formula, space group, system, functional, result
Sn2Cd3S3Se2, R3m, -, vdW-DF-cx, calculated electronic band gap 0.51 eV
Ti2HfBa3O9, Amm2, (010) in-plane biaxial strain of -1.5%, r²SCAN, a-axis length 11.87 Å; lattice parameter b 5.848 Å; c lattice constant 5.743 Å; crystallographic density Dx 6.919 g/cc; average nearest-neighbor distance 2.098 Å; min. Hf–1NN distance 2.042 Å
alpha-VSr2O4, I4/mmm, -, PBEsol+DMFT, largest paramagnetic-state d-shell local moment at long times 0.699 μ_B; largest equal-time local magnetic moment of any d shell 1.575 μ_B; quasiparticle mass enhancement 2.163
Sn2In3Ag4Sb, P3m1, -, SCAN, DOS within ~0.2 eV of EF 0.372 states/eV per atom